r2SCAN predicts that the (131) surface of ZrGe2 (Cmcm) has a vacuum work function of 4.31 eV.
r2SCAN gives the (10-11) surface of Mg3Pt (P63/mmc) a vacuum work function of 3.40 eV.
r2SCAN gives Li47MoO24 (Pm) a volume per atom of 8.0 A^3/atom.
r2SCAN gives Hf2RuPdAs2 (I-42d) a ρ of 10.57 g/cm3, an energy relative to the most stable decomposition products of 82 meV atom⁻¹ and a cohesive energy per atom of 5.64 eV atom⁻¹.
revTPSS predicts that NiCd4 (Im-3m) has a ρ of 7.93 g/cm3 and a density of states at the Fermi level of 0.36 per eV per atom.
HSE06 gives Tl3SbTe3 (P2_13) a theoretical energy band gap of 0.92 eV.
r2SCAN predicts that Cs2PbHf2O6 (I4/mmm) has a ρ of 7.56 g/cm3, an energy relative to the most stable decomposition products of 75 meV atom⁻¹ and a cohesive energy per atom of 5.75 eV atom⁻¹.
HSE06 predicts that Ba3Ga4O6(AsO4)2 (P321) has a theoretical smallest direct gap of 4.32 eV.
r2SCAN+rVV10 predicts that Ba4Bi2Te(321) surface (I-42d) has a γ_surf of 0.62 J/m2.
r2SCAN predicts that interstitial O in Ti5SiSb3 (P63/mcm) has a binding energy Eb of one inserted O atom of 1.86 eV, a lattice volume expansion due to a single oxygen interstitial of 13.6 Å³ and a change in total magnetization of the cell upon insertion of one O atom of 0.00 Bohr magnetons.
r2SCAN+U gives MgMnO2 (I4_1/amd) a volume per atom of 10.2 A^3/atom.
r2SCAN+rVV10 predicts that BaAc5Sb2Te3S (P4/mmm) has a magnetic moment per atom of 0.00 Bohr magnetons per atom.
r2SCAN+rVV10 gives LuZnAsO (R-3m) a volume per atom of 16.6 A^3/atom.
HSE06 gives Sr2RhTaO6 (P21/c) a theoretical smallest direct gap of 3.12 eV and a theoretical E_gap with SO coupling of 3.08 eV.
r2SCAN+rVV10 gives SrBiTiO3F3 (Pc) a volume per atom of 12.9 A^3/atom.
HSE06 gives V2O5 (Pnma) an E_form of -2.35 eV atom⁻¹. In experiments on V2O5 (Pmmn), the formation enthalpy is -373 kcal/mol (298 K).
r2SCAN predicts that MoNiP8 (P-31c) has an E_form of -0.31 eV atom⁻¹.
r2SCAN+rVV10 gives AsS7 (P1) a shear modulus μ of 4 GPa and a Young's modulus of 11 GPa.
HSE06 gives Sr3P2O (P4/mbm) a theoretical energy band gap of 1.10 eV.
RPBE gives Ni3Si2(100) surface (Cmcm) a non-dissociative H2O adsorption energy with the RPBE functional of -0.20 eV.
r2SCAN gives a (011) slab of Ca4Ga6O12(O2) (Cmc2_1) a γ_surf of 1.15 J/m2.
r2SCAN gives Ta2Ni23CuIn4Te4 (Amm2) a shear modulus μ of 64 GPa and a Young's modulus of 168 GPa.
r2SCAN+rVV10 predicts that CsBa4Sr2TiRu4O18 (P-3m1) has a theoretical energy band gap of 0.00 eV.
HSE06 predicts that AuP5O13 (Cc) has a theoretical smallest direct gap of 2.96 eV and a theoretical E_gap with SO coupling of 2.86 eV.
r2SCAN+rVV10 gives 1T-SnSe2 (P-3m1) an E_form of -0.44 eV atom⁻¹. In experiments on SnSe2 (P-3m1), the formation enthalpy is -125 kJ/mol (298 K).
r2SCAN gives Zr10C9 (C2/c) an E_form of -0.99 eV atom⁻¹.
r2SCAN gives Rh2TlAs2 (Amm2) a volume per atom of 22.7 A^3/atom.
band alignment in G0W0 (on r2SCAN's bands) gives the (151) surface of Na3SrBiO5 (C2/m) (against: water) an IP (G0W0) of 6.30 eV, an electron affinity χ at the G_0W_0 level of 2.75 eV, a G₀W₀ band-edge margin for HER at pH 7 of 1.28 eV, an E(O2/H2O) − E_VBM (G0W0, pH 7) of 1.04 eV and a limiting driving force for water splitting at pH 7 on the most stable surface (G0W0) of 1.04 eV.
r2SCAN gives CsPt2Ge2 (I4/mmm) a magnetic moment per atom of 0.00 Bohr magnetons per atom.
HSEsol predicts that Cs24Sn7As2Te23 (P1) has a theoretical energy band gap of 1.62 eV.
r2SCAN gives K2Ra2BaO4 (R-3m) a theoretical energy band gap of 2.56 eV.
r2SCAN predicts that Ba2Ca(BO3)2 (C2/m) has an E_form of -3.10 eV atom⁻¹.